DFT results

## TlNi₂Pd (space group P4/mmm, No. 123)
DFT (PBEsol) results
total magnetic moment per atom: 0.15 μB/atom

## Fe₃Ge (space group Pm3̄m, No. 221), (001) biaxial strain, ε = +1.6%
LDA+SOC results
total magnetic moment per atom: 1.56 μB/atom
experiment: unstrained Fe3Ge (cubic L1_2 (ε1), Pm-3m): saturation moment per atom = 1.65 μB (0 K)

## D019 Fe3Ga (space group P63/mmc), -0.8% biaxial strain in the (10-10) plane
HSE06 hybrid DFT results
total magnetic moment per atom: 2.17 μB/atom

## Ti3Mg2 (space group R-3m)
HSE06 hybrid DFT results
total magnetic moment per atom: 0.49 μB/atom

## Co₄NiCu (space group F4̄3m, No. 216)
r2SCAN+rVV10 results
total magnetic moment per atom: 1.38 μB/atom

## MoKCs₂BrF₅ (space group I4mm, No. 107), (001) biaxial strain, ε = -3%
GAM results
total magnetic moment per atom: 0.30 μB/atom

## NiVBaSb₂ (space group I4̄m2, No. 119)
PBEsol+SOC results
total magnetic moment per atom: 0.23 μB/atom

## NiPd₂Ta (space group P4/mmm, No. 123), (001) biaxial strain, ε = -1.2%
HSE06 hybrid DFT results
total magnetic moment per atom: 0.27 μB/atom

## FeCrF₆ (space group R3̄, No. 148)
HSE06 hybrid DFT results
remark: not the ground state
total magnetic moment per atom: 1.00 μB/atom

## beta-MnNi, +4.5% strain applied along the [111] axis
WC results
total magnetic moment per atom: 2.20 μB/atom

## Fe3PtPd2 (space group Cmmm)
r2SCAN meta-GGA results
total magnetic moment per atom: 1.77 μB/atom

## PdTiAs (space group P6̄2m, No. 189)
MS-PBEl results
total magnetic moment per atom: 0.22 μB/atom

## Co₂LaSi₂ (space group I4/mmm, No. 139), same cell size and shape as LaOs₂Si₂
r2SCAN meta-GGA results
total magnetic moment per atom: 0.33 μB/atom

## β-TiBr3 (space group P63/mcm), at 1 GPa
r2SCAN+rVV10 results
remark: doubtful: the k-mesh, or the interpolation on it, may be too coarse
total magnetic moment per atom: 0.04 μB/atom

## AgCoP (space group F-43m)
r2SCAN meta-GGA results
total magnetic moment per atom: 0.56 μB/atom

## TiMnAu4 (space group C2/m)
DFT-LDA results
total magnetic moment per atom: 0.70 μB/atom